Calculated properties

Task: estimate the DFT (r2SCAN) result for a Sr$_{2}$Au$_{3}$Ge$_{5}$(1 3 0) slab (Ibam).
Answer: surface energy 0.65 J/m²

Q: What does DFT (r2SCAN) give for a Mn$_{2}$Ga$_{2}$Sn(0 1 0) slab (C2/m)?
A: The surface energy is 0.78 J/m².

Q: What does DFT (LDA) give for a KZr$_{5}$Te$_{10}$(0 1 $\bar{1}$) slab (P$\bar{1}$) (alternate slab termination)?
A: The surface energy is 0.12 J/m².

Q: What does r2SCAN+rVV10 give for a WSi$_{15}$F$_{64}$(1 1 1) slab (P$\bar{4}$3m)?
A: The surface energy is 0.13 J/m².

Q: What does DFT (r2SCAN) give for a CrAu$_{4}$(3 0 1) slab (I4/m)?
A: The surface energy is 1.19 J/m².

Q: What does DFT-PBEsol give for the (01-12) surface of Zr4O (R-3)?
A: The surface energy is 2.05 J/m².

Q: What does DFT (r2SCAN) give for a La$_{6}$PtAg$_{5}$(1 3 2) slab (Cmmm)?
A: The surface energy is 0.84 J/m².

Q: What does DFT (r2SCAN) give for an YZr$_{3}$N$_{4}$(2 0 1) slab (Cmmm)?
A: The surface energy is 1.46 J/m².

Task: estimate the DFT (r2SCAN) result for a Ba$_{3}$Ta$_{2}$O$_{8}$(01$\bar{1}$5) slab (R$\bar{3}$m).
Answer: surface energy 0.61 J/m²

Task: estimate the DFT (r2SCAN) result for a Tl$_{2}$HfTe$_{3}$(1 0 $\bar{1}$) slab (P2$_{1}$/m).
Answer: surface energy 0.14 J/m²

Task: estimate the DFT (r2SCAN) result for the (101) surface of CaRuO3 (Pnma).
Answer: surface energy 1.45 J/m²

Q: What does DFT (r2SCAN) give for the (111) surface of Co3ZnN (Pm-3m)?
A: The surface energy is 1.83 J/m².

Q: What does DFT (r2SCAN) give for the (001) surface of perovskite YTiO3 (Pnma)?
A: The surface energy is 1.44 J/m².

Q: What does DFT (r2SCAN) give for the (102) surface of Nb5Cu (P4/mmm)?
A: The surface energy is 2.39 J/m².

Task: estimate the r2SCAN+rVV10 result for a BiInTe(10$\bar{1}$3) slab (P$\bar{3}$m1) (remark: perhaps lowered by a distortion).
Answer: surface energy 0.48 J/m²

Q: What does DFT (r2SCAN) give for an YCu$_{3}$Ni$_{4}$O$_{12}$(1 1 0) slab (Im$\bar{3}$)?
A: The surface energy is 1.70 J/m².

Q: What does DFT (r2SCAN) give for a Mg$_{2}$BN$_{2}$Br(2 2 $\bar{1}$) slab (C2/c)?
A: The surface energy is 0.69 J/m².

Task: estimate the DFT (r2SCAN) result for a CsCl-type RhIn(2 2 1) slab (Pm$\bar{3}$m).
Answer: surface energy 1.41 J/m²

Q: What does DFT (r2SCAN) give for a Fe$_{4}$Ir(2 1 0) slab (I4/m)?
A: The surface energy is 2.63 J/m².

Task: estimate the DFT (r2SCAN) result for the (101) surface of TaBeGa (Imma).
Answer: surface energy 2.43 J/m²

Task: estimate the DFT (r2SCAN) result for an Y$_{7}$Rh$_{2}$Te$_{2}$(0 0 1) slab (Imm2).
Answer: surface energy 0.87 J/m²

Q: What does DFT (r2SCAN) give for a LaSb$_{3}$Se$_{6}$(2 0 $\bar{1}$) slab (P2$_{1}$/m) (remark: may be polar)?
A: The surface energy is 0.26 J/m².

Task: estimate the DFT (r2SCAN) result for a La$_{7}$Ag$_{8}$ScO$_{16}$($\bar{2}$ 1 1) slab (P$\bar{1}$).
Answer: surface energy 0.55 J/m²

Q: What does DFT (r2SCAN) give for a ZnSnF$_{6}$(01$\bar{1}$2) slab (R$\bar{3}$) (remark: may be polar)?
A: The surface energy is 1.70 J/m².